{"compound": "amorphous indium gallium zinc oxide with an atomic ratio of In:Ga:Zn = 3:2:1", "system": "In atom (bonded to 5 O at 2.08 to 2.24 Å), defect-free, quenched sample 6", "method": "LAK on r²SCAN geometries", "remark": "such values missed their lab check, which had only other elements; a learned potential made the glass", "C_Q (e²qQ/h) of ¹¹⁵In [MHz]": -104}
{"compound": "4H-carborundum", "system": "titanium–hydrogen defect pair (Ti_Si–H_i), on the quasi-cubic site of Si, net spin 1 μB at charge 0 and 0 μB at charge -1, in a metastable form at charge 0", "method": "r²SCAN", "remark": "one charge is never the lowest (negative U); such values missed their lab check", "emission linewidth at 0 K for electron capture by the 0 charge state [eV]": 0.40}
{"compound": "Pt2Si (diplatinum silicide)", "space_group": "I4/mmm", "system": "freestanding 1.65-nm-thick (101)-oriented thin film, 15 atomic layers, both faces Pt-terminated and cut 0.82 Å above the next Si layer, 300 K, current along [1-1-1]", "method": "PBEsol on rescaled r²SCAN geometries", "remark": "not checked against measurements", "ballistic conductance per unit width for a Fermi level shift of -0.2 eV [G₀/nm]": 10.8, "ballistic conductance per unit width for a Fermi level shift of -0.1 eV [G₀/nm]": 10.8, "ballistic conductance per unit width for a Fermi level shift of +0.1 eV [G₀/nm]": 10.8, "ballistic conductance per unit width for a Fermi level shift of +0.2 eV [G₀/nm]": 10.3}
{"compound": "cubic diamond (Fd-3m) with 1.56% substitution of C by Ga (dopant density 2.8×10²¹ cm⁻³)", "system": "periodic array of neutral dopants, at the undoped r2SCAN lattice, no spin-orbit coupling", "method": "LAK on r²SCAN geometries", "remark": "not checked against measurements; its carriers are neither clearly free nor bound", "minority-spin energy shift of the lowest split CBM component (doped minus undoped) [eV]": 0.059, "spectral weight of the lowest component of the split conduction band minimum in the minority-spin channel [%]": 56, "change in energy with doping of the next-to-lowest level split from the bottom of the conduction band, for minority spin [eV]": 0.119, "host CBM character of the second-lowest CBM-derived minority-spin level [%]": 36}
{"compound": "the reaction SiH3CH3* → SiH2CH3* + H* on Co/Si-terminated CoSi(100) precovered with 3.4 CO per nm²", "system": "1.17 nm² cell", "method": "RPBE//rev-vdW-DF2", "forward activation barrier from the adsorbed reactant [eV]": 0.27, "reverse Ea relative to isolated adsorbed products [eV]": 0.37, "transition-state energy relative to the gas-phase reactant [eV]": -0.34}
{"compound": "Si2N2O", "space_group": "Cmc21", "system": "N on O's site next to O on N's site, charge +1, spin 1/2, about C1 symmetry", "method": "PBEsol on HSE06 geometries", "summed spin population Σρ(N) [electrons]": 0.96, "summed spin population Σρ(O) [electrons]": 0.03, "summed spin population Σρ(Si) [electrons]": 0.01}
{"compound": "Ir (iridium)", "space_group": "Fm-3m", "system": "(111) cleavage with N occupying interstitial sites on the fracture plane, 3.91 N per nm² or 1 per 4 primitive cells of the plane, neutral cell, cut between atomic planes 2.22 Å apart", "method": "r²SCAN", "decohesion energy without relaxation at a separation of 2.2 Å beyond the equilibrium interplanar spacing [J/m²]": 3.706, "decohesion energy for complete rigid separation [J/m²]": 3.874}
{"compound": "Si (elemental silicon)", "system": "boron–tellurium defect pair (B_Si–Te_Si), charge 0, spin 1/2, about Cs symmetry, nucleus: Si with 3 Si at 2.33 to 2.34 Å and 1 Te at 2.66 Å, with the most spin, mean of 2 alike", "method": "HSE", "remark": "the cell is far too small for this state; sensitive to the k-mesh; the isotropic part lacks core polarization", "smallest-magnitude principal value of the ²⁹Si hyperfine tensor [MHz]": -0.90, "²⁹Si A-tensor principal component of second-largest magnitude [MHz]": -0.93, "silicon-29 hyperfine interaction along the principal axis of strongest coupling [MHz]": -26.8}
{"compound": "monoclinic zirconium oxide", "system": "chlorine–hydrogen defect pair (Cl_O–H_i), charge +1, spin 1/2, on the O site with 3 Zr at a mean 2.09 Å, about C1 symmetry, nucleus: H with 1 O at 0.97 Å and 1 Zr at 2.39 Å, part of the defect, 2.7 Å from the atom with the most spin", "method": "PBEsol on HSE06 geometries", "remark": "this charge is never the stable one", "isotropic component of the ¹H hyperfine tensor [MHz]": 1.41, "electron–nuclear dipolar coupling A_dip of ¹H (A∥ = A_iso + 2A_dip) [MHz]": 2.52, "N↑ − N↓ in the atom's Voronoi cell [electrons]": 0.036}
{"compound": "β-Ga2O3 (010) surface without adsorbates", "system": "C atom (bonded to 3 F and C; C-F 1.33 to 1.35 Å, C-C 1.55 Å) of intact adsorbed hexafluoroacetylacetone (enol), coverage 0.73 per nm²", "method": "PBEsol ΔSCF on r²SCAN+rVV10 geometries", "remark": "its lab check passed, but had no case like this; the surface is metastable, as it has a lower form; at best metastable, as a reacted form is lower; a bond of the surface opens", "EB(C 1s) (adsorbate-free surface E_vac = 0, calibrated to one experimental line) [eV]": 297.58}
{"compound": "Ta", "space_group": "Im-3m", "system": "Ir migration by the interstitial mechanism", "method": "RPBE on r²SCAN geometries", "remark": "not checked against measurements; activation energies built on it missed their lab check", "migration energy for three-dimensional diffusion [eV]": 0.13}
{"compound": "the product complex of the gas-phase ligand exchange Cu(iPr-amd) + SiCl4 → CuCl + SiCl3N(C(CH3)(NCH(CH3)2))(CH(CH3)2)", "system": "singlet; iPr-amd: N,N'-diisopropylacetamidinate", "method": "PW6B95-D3(BJ)//ωB97X-D3(BJ)", "remark": "not checked against measurements", "H_rel (298 K, separated reactants as zero) [kJ mol⁻¹]": -204.2}
{"compound": "amorphous indium gallium zinc oxide with an atomic ratio of In:Ga:Zn = 1:2:1", "system": "Zn atom (bonded to 5 O at 1.93 to 2.15 Å), defect-free, quenched sample 6", "method": "r²SCAN with semicore states", "remark": "such values missed their lab check; a learned potential made the glass", "⁶⁷Zn quadrupolar coupling constant C_Q [MHz]": 24.8}
{"compound": "aqueous [Ni(NH2OH)(OH)(H2O)4]⁺ ion", "system": "octahedral, triplet, ligand bound by 1 amine N, protonated at O on N; ligand, in any protonation state: hydroxylamine", "method": "ωB97M-V/SMD//B3LYP-D4 with no outer waters", "HOMO energy [eV]": -9.508, "LUMO energy (may be a diffuse state) [eV]": 0.545, "solvation energy ΔE_solv in implicit solvent [kJ mol⁻¹]": -347.2, "molecular dipole moment referenced to the center of mass [D]": 8.05}
{"compound": "CuCl(110)", "system": "reaction Cu* + Cl* + HCOOH(g) → Cu vacancy + Cu(HCOO)(g) + HCl(g) at a top Cu atom (originally bonded to 3 Cl), 1.60 nm² cell", "method": "HSE06-D3(BJ)//r²SCAN+rVV10", "remark": "r2SCAN+rVV10 missed its lab check on which materials etch; the whole slab distorted, so it may not be the real surface", "overall reaction energy per removed atom [eV]": 3.68}
{"compound": "fluorinated (-111) facet of m-HfO2 (θ_F = 18.3 nm⁻²)", "system": "surface O atom (bonded to 3 Hf; 4.7 Å below the adsorbate-free surface's top heavy atom; one of 2 alike) beside intact adsorbed TaCl5, coverage 0.76 per nm²", "method": "HSE06 ΔSCF on r²SCAN+rVV10 geometries", "remark": "its lab check passed, but had no case like this; the surface is metastable, as it has a lower form; partly dissociated, with a bond stretched by over 18%; a bond of the surface opens", "EB(O 1s) (adsorbate-free surface E_vac = 0, calibrated to one experimental line) [eV]": 537.50, "ΔBE(O 1s) vs. the substrate peak [eV]": -0.44}
{"compound": "amorphous indium gallium zinc oxide with an atomic ratio of In:Ga:Zn = 5:1:6", "system": "In atom (bonded to 5 O; 3.37 Å from the defect) at interstitial H (charge -1; as H on metal; nearest metals Zn at 1.7 Å, Zn at 1.8 Å, Zn at 2.9 Å, Zn at 2.9 Å and In at 3.1 Å)", "method": "LAK on r²SCAN geometries", "remark": "such values missed their lab check, which had only other elements; a learned potential made the glass; usually not the lowest form at this charge; the sign means little, as η is near 1", "C_Q (e²qQ/h) of ¹¹⁵In [MHz]": 188}
{"compound": "pristine NiAl(110)", "system": "ordered monolayer of C6H6O (R-OH → RO* + ½ H2, R = phenyl), 4.33 molecules per nm², 2 per cell", "method": "rev-vdW-DF2", "remark": "this kind of calculation missed its lab check; such changes were mostly too negative", "ΔWF upon coating [eV]": -1.35}
{"compound": "reaction SiBr2I2* → SiBrI2* + Br* on Si-terminated ZrSi2(021) (axes c < a < b)", "method": "RPBE//rev-vdW-DF2", "remark": "not checked against measurements", "ΔEr (each adsorbed species calculated separately) [eV]": -1.07}
{"compound": "near-interface H interstitial at Al2SiO5 on GaN(0001)", "system": "2.5 Å into the amorphous Al2SiO5 from interface 1, the Ga face, (0001), of GaN against Al2SiO5, bonded to 1 O at charge +1, bonded to 1 Al + 1 Si at charge -1, Fermi level at the VBM of GaN, against H2 molecules", "method": "HISS", "remark": "one site in one model; not checked against measurements", "defect formation energy E_f for q = +1 [eV]": -3.05, "defect formation energy E_f for q = 0 [eV]": 2.64}
{"compound": "α-cristobalite SiO2(101) surface with 4.9 F atoms per nm²", "system": "C atom (in C6H18N3Zr; bonded to 3 H and N; one of 6 alike) of reacted Zr(NMe2)4 (split into C6H18FN3Zr (with F from the slab, on O and Si) and C2H6N (on Si)), coverage 0.61 per nm²", "method": "r²SCAN+rVV10", "remark": "other products may be lower", "d_min(C–H) [angstrom]": 1.08, "longest C-H bond distance [angstrom]": 1.10, "d(C–N) [angstrom]": 1.47, "height above the topmost non-hydrogen atom of the adsorbate-free surface [angstrom]": 1.6}
{"compound": "(001)Si/SiO2 structure", "system": "O atom (bonded to 2 Si at 1.64 Å with an angle of 154°; 3.8 Å from the defect's centre; 0.3 Å into the Si from the interface) at a Si dangling bond (backed by three Si, a model of the Pb1 centre) with added S (charge -1; at the interface) in a stack", "method": "HSE", "remark": "one small model of the interface", "O IAO charge (ground state) [e]": -0.90}
{"compound": "gaseous CuCl(CO)", "system": "name: carbonylchlorocopper", "method": "binary-encounter-Bethe (BEB) theory on G0W0 levels//ωB97X-D3(BJ)", "remark": "not checked against measurements", "total electron-impact ionization cross section at 12 eV [Å²]": 0.418, "total electron-impact ionization cross section at 15 eV [Å²]": 1.44, "total electron-impact ionization cross section at 20 eV [Å²]": 2.99, "total electron-impact ionization cross section at 30 eV [Å²]": 5.65, "total electron-impact ionization cross section at 50 eV [Å²]": 8.26, "total electron-impact ionization cross section at 70 eV [Å²]": 9.18}
{"compound": "a-InGaO (In:Ga = 1:5)", "system": "O atom (bonded to 2 In and 1 Ga; 3.27 Å from the defect) at an O vacancy holding two H (charge +2; as one H on metal and a hydroxyl; the missing O was bonded to 1 In and 2 Ga; nearest metals Ga at 1.8 Å, Ga at 1.9 Å, In at 2.3 Å, Ga at 3.1 Å and Ga at 3.3 Å)", "method": "LAK on r²SCAN geometries", "remark": "such values missed their lab check; a learned potential made the glass", "¹⁷O C_Q [MHz]": 5.83}